Computed values

| Formula | Symmetry | System | Theory | Result |
|---|---|---|---|---|
| triclinic Zr2TaSe6 | P-1 | Sb replacing Se (next to 2 Ta and 1 Zr), site fraction 1/24 | r²SCAN | DOS within ~0.4 eV of EF 0.300 states/eV per atom |
| tetragonal Y2FePt3Ge4 | P-4m2 | Pd replacing Pt (4-fold site), site fraction 1/12 | HSE | DOS within ~0.4 eV of EF 0.333 states/eV per atom |
| orthorhombic La2Au3Cu | Pmm2 | Cd replacing Au (next to 3 Au), site fraction 1/12 | SG4 | DOS within ~0.4 eV of EF 0.705 states/eV per atom |
| Sc5Fe2Cu | Fmmm | neutral Sc vacancy (5-fold site), 32-atom cell | vdW-DF-C09 | DOS within ~0.4 eV of EF 1.192 states/eV per atom; DOS spin polarization near EF -20.06 %; total spin magnetic moment of the cell 5.68 μ_B; largest atomic spin magnetic moment 1.674 μ_B |